Formula; Symmetry; Case; Method; Remark; Result
NiSnI6; R3; -; DFT-LDA; doubtful: it includes the strain energy of another functional's geometry; energy of formation -0.57 eV/atom
Al1 Ga2 Sb3; Imm2, orthorhombic; at 3 GPa; PBE0@PBE; -; calculated smallest direct gap 1.861 eV
ordered Ba0.5Sr0.5TiO3; P4/mmm, tetragonal; -2.4% uniaxial strain along [110]; DFT (PBEsol); -; volume 12.0 Å³/atom
Fe1 O6 Pb2 Ta1; P4/mmm, tetragonal; +3.6% shear strain between [110] and [001]; DFT (PBEsol); not the ground state; calculated band gap 0.00 eV
SnSi2Ge3; P3m1; +1% biaxial strain in the (0001) plane; r2SCAN+rVV10; -; calculated band gap 0.00 eV
Cl1 I1 Ni1; -; freestanding sheet, -1.2% biaxial strain in its plane; hybrid DFT (HSE06); doubtful; largest spin moment on one atom 1.522 μB
Pb4SnTe5; I4/mmm; -; DFT (PBEsol); -; energy of formation -0.36 eV/atom
Al3 N4 Y1; Pm, monoclinic; -; DFT (PBE); -; calculated smallest direct gap 2.940 eV
ordered Mg0.5Zn0.5Al2O4; F-43m, cubic; -; DFT (PBE); -; "shear modulus (Hill average) 99.67 GPa; Young's modulus (Hill average) 253.6 GPa; elastic constant C11 266.2 GPa; elastic constant C12 145.1 GPa; elastic constant C44 139.2 GPa"
Al4 As2 N1 Sb1; R3m, rhombohedral; -; MACE-MPA-0 (machine-learned potential); -; energy of formation -0.31 eV/atom
C4 Hf1 Nb1 Ta2; Cm, monoclinic; -; DFT (PBEsol); -; density of states within about 0.2 eV of the Fermi level 0.298 states/eV per atom
Ge2 Sc2 Te5; P-3m1, trigonal; -0.75% biaxial strain in the (0001) plane; hybrid DFT (HSE06); -; calculated smallest direct gap 1.058 eV
VSn2; Fddd; -0.8% uniaxial strain along [010]; PET-OMAD-S (machine-learned potential); -; "energy relative to the unstrained cell 0.559 meV/atom; uniaxial stress, positive in tension -1.125 GPa"
K3NaCr2O8; P-3m1; -3% uniaxial strain along [0001]; DFT-LDA; -; "energy relative to the unstrained cell 4.194 meV/atom; uniaxial stress, positive in tension -3.246 GPa"
Cd1 Mg1 O3 Zn1; P3m1, trigonal; -0.75% uniaxial strain along [1-100]; DFT (PBE); -; "lattice constant a 3.122 Å; lattice constant c 7.805 Å; density 6.269 g/cm³; mean distance to the nearest neighbour 2.179 Å; shortest distance from Mg to its first shell of neighbours 2.136 Å; longest distance from Mg to its first shell of neighbours 2.164 Å"
ordered Ba0.5Ca0.5HfO3; P4/mmm, tetragonal; -; DFT (r2SCAN); -; calculated band gap 4.16 eV